Relaxed structures from a DFT study of Al on B's site next to N on B's site in BN (P63/mmc); at the measured lattice

They can include metastable forms, forms that only their symmetry keeps from distorting, and reference structures, such as a clean host or a free molecule. Many lattices were held, and may come from another functional. Learned potentials proposed many of the starting structures, and made any amorphous part.

A supercell with the defect (1 Al, 82 B and 85 N atoms, charge +1, net moment 1 μB), relaxed in HSE06:
168
Lattice="-8.764 6.5056 -6.661 -8.764 6.5056 6.661 8.764 6.5056 -6.661" pbc="T T T"
B -1.256 12.359 -11.766
N -0.021 11.547 -11.746
N -1.239 13.79 -11.61
B -3.756 9.399 -8.353
N -2.504 10.12 -8.354
B -2.505 11.565 -8.353
B -6.258 9.399 -8.341
B -1.255 9.399 -8.35
B 1.25 9.4 -8.335
B 3.754 9.402 -8.33
N -5.008 10.121 -8.349
N -0.001 10.12 -8.348
N 2.502 10.122 -8.329
B -5.005 11.566 -8.348
B -0.003 11.567 -8.342
N -6.259 12.29 -8.337
N -3.756 12.289 -8.348
N -1.253 12.289 -8.346
B -6.254 13.733 -8.335
B -3.755 13.733 -8.336
B -1.254 13.734 -8.334
N -5.008 14.458 -8.327
N -2.505 14.457 -8.326
B -5.005 15.902 -8.325
N -6.26 16.626 -8.33
N 6.26 5.25 -5.33
N -9.898 15.751 -5.254
N 3.747 5.089 -5.103
B 4.995 5.86 -5.118
B -8.721 16.593 -5.058
N -6.264 5.071 -4.984
N -3.761 5.078 -4.984
N -1.26 5.082 -4.985
N 1.242 5.086 -4.988
B -7.525 5.78 -5.013
B -5.011 5.799 -4.987
B -2.509 5.802 -4.989
B -0.008 5.807 -4.987
B 2.498 5.811 -5.018
N -7.517 7.232 -4.988
N -5.012 7.244 -4.993
N -2.51 7.248 -4.99
N -0.008 7.253 -4.989
N 2.497 7.262 -4.986
N 4.99 7.292 -4.962
B -8.754 7.98 -4.956
B -6.265 7.959 -4.989
B -3.761 7.967 -4.994
B -1.258 7.972 -4.991
B 1.245 7.977 -4.984
B 3.743 8 -4.96
B 6.257 7.989 -4.953
N -8.756 9.424 -4.958
N -6.263 9.41 -4.985
N -3.76 9.414 -4.988
N -1.258 9.418 -4.983
N 1.246 9.423 -4.976
N 3.753 9.445 -4.956
B -10.012 10.128 -4.959
B -7.508 10.137 -4.976
B -5.011 10.132 -4.992
B -2.509 10.138 -4.997
B -0.005 10.142 -4.982
B 2.496 10.149 -4.965
N -10.009 11.577 -4.979
N -7.512 11.588 -4.982
N -5.012 11.58 -4.991
N -2.509 11.583 -4.986
N -0.006 11.587 -4.977
B -8.767 12.275 -4.983
B -6.256 12.3 -4.987
B -3.759 12.304 -4.992
B -1.257 12.308 -4.985
N -8.777 13.733 -4.998
N -6.27 13.744 -4.979
N -3.763 13.749 -4.986
N -1.259 13.752 -4.981
N -9.962 14.433 -5.028
B -7.498 14.478 -4.971
B -5.008 14.473 -4.977
B -2.509 14.475 -4.986
N -5.001 15.915 -4.968
B -6.235 16.644 -4.956
N -7.479 15.907 -4.939
B -2.505 2.899 -1.67
B 0.001 2.897 -1.673
N -3.757 3.619 -1.665
N -1.252 3.619 -1.666
N 1.252 3.617 -1.671
B -6.265 5.061 -1.67
B -3.76 5.062 -1.67
B -1.251 5.062 -1.673
B 1.256 5.06 -1.676
N -7.514 5.784 -1.673
N -5.01 5.785 -1.674
N -2.505 5.787 -1.669
N 0.001 5.785 -1.672
B -7.518 7.228 -1.671
B -5.018 7.225 -1.681
B -2.506 7.225 -1.671
B 0.009 7.225 -1.68
N -8.765 7.952 -1.666
N -6.262 7.953 -1.676
N -3.758 7.954 -1.672
N -1.251 7.954 -1.658
N 1.253 7.953 -1.67
B -11.269 9.396 -1.658
B -8.767 9.396 -1.664
B -6.27 9.395 -1.682
B 1.262 9.396 -1.679
N -12.52 10.12 -1.658
N -10.017 10.12 -1.659
N -7.513 10.121 -1.676
N -5.009 10.122 -1.679
N 0.001 10.122 -1.666
B -15.022 11.567 -1.67
B -12.52 11.566 -1.662
B -10.018 11.565 -1.662
B -7.514 11.566 -1.674
B -5.014 11.572 -1.679
B 0.006 11.574 -1.675
N -13.773 12.289 -1.666
N -11.269 12.289 -1.67
N -8.764 12.289 -1.673
N -6.26 12.29 -1.685
N -3.756 12.293 -1.685
N -1.252 12.293 -1.682
B -13.772 13.736 -1.676
B -11.269 13.735 -1.677
B -8.765 13.735 -1.672
B -6.261 13.739 -1.677
B -3.757 13.747 -1.687
B -1.251 13.748 -1.687
N -15.025 14.458 -1.674
N -12.521 14.457 -1.686
N -10.016 14.457 -1.688
N -7.513 14.458 -1.677
N -5.009 14.461 -1.681
N -2.505 14.462 -1.68
B -3.789 9.382 -1.611
B -1.22 9.383 -1.609
B -2.504 11.608 -1.614
N -2.503 10.123 -1.368
Al -2.514 10.141 0.667
N -3.897 9.346 1.373
N -2.434 7.268 1.6
B -3.783 7.977 1.587
B -5.068 10.132 1.559
N -2.504 2.927 1.708
B -3.752 3.652 1.702
N -6.265 5.084 1.705
N -3.738 5.107 1.687
B -7.519 5.805 1.697
B -5.013 5.798 1.714
B -2.475 5.8 1.663
N -7.519 7.248 1.704
N -5.006 7.228 1.722
B -8.773 7.972 1.692
B -6.269 7.97 1.71
N -11.274 9.414 1.676
N -8.784 9.417 1.694
N -6.304 9.416 1.703
B -12.517 10.138 1.68
B -10.028 10.141 1.68
B -7.541 10.145 1.697
N -7.513 5.785 4.985
B -7.511 7.234 4.985
N -8.764 7.956 4.982
